Formula & System & Theory & Remark & Highest filled level relative to the polar Pca21 phase's (aligned at the anions) [eV] & Lowest empty level relative to the polar Pca21 phase's (aligned at the anions) [eV] \\
\hline
non-polar orthorhombic (Pbcn) HfO2 with Ca on 3.12% of the cation sites, compensating vacancies on 1.56% of the O sites and uncompensated vacancies on 3.12% of the O sites & stress-free, one quasi-random Hf31CaO61 cell & HSE06 on r2SCAN+rVV10 geometries & not checked against measurements & 0.32 & -0.35 \\